DFT results

At the GGA-PBEsol level, DyLuIr₆B₄ (P6/mmm, hexagonal) (1:1 superlattice) shows a net spin moment of 0.40 μB per atom.
According to revPBE+D3(BJ), a free-standing 2D crystal of GaSe (bilayer, parallel stacking, Se above a hollow site) has an E_vac − E_CBM of 3.84 eV.
At the optB88-vdW level, Pd₂CoNiSi₄ (P2₁/m, monoclinic) (2:2 superlattice) shows a volume of 13.4 Å^3/atom.
At the GGA-PBEsol level, GaAlSbAs (Cm, monoclinic) (2:2 superlattice) shows a harmonic mean of the directional hole effective masses of 0.113 m₀.
At the DFT-LDA level, a free-standing 2D crystal of MoSe₂ (two monolayers stacked with a 180° twist, selenium above molybdenum) shows an ionisation energy of 5.31 eV.
At the GGA-PBE level, Fe2CuPtNi4 (P2/m) (2 + 2 superlattice) shows a mean density of states in a window of roughly ±0.4 eV centred on EF of 1.066 states/eV per atom, a spin polarization near EF of -61.12 % and a max. atomic spin moment ms of 2.841 μ_B.
According to GGA-PBEsol, a free-standing 2D crystal of Ce₂TeI₂ has a theoretical VBM–CBM gap of 0.00 eV.
At the PBE0@PBE level, a free-standing 2D crystal of GaTe shows an ionisation energy of 6.07 eV.
At the GGA-PBE level, α-WSi₂ shows an a of 3.229 Å, a cell length c of 7.868 Å, a ρ of 9.717 g/cc, an average nearest-neighbour interatomic distance of 2.612 Å and an average bond length from Si to its 10 closest atoms of 2.632 Å. Experiment gives it a = 3.213 Å (tetragonal) and a density of 9.75 g/cm³ (MoSi2 type (C11b), X-ray density).
At the PBE+D3(BJ) level, a free-standing 2D crystal of WSTe (two monolayers stacked with a 180° twist, sulfur above tungsten) (remark: doubtful) shows an ionisation energy of 3.14 eV.
According to GGA-PBEsol, orthorhombic PtSi has a mean density of states in a window of roughly ±0.4 eV centred on EF of 0.235 states/eV per atom.
According to HSE06 hybrid DFT, AgCuIn₂Se₂S₂ (C2, monoclinic) (1:1 superlattice) has a theoretical VBM–CBM gap of 0.91 eV.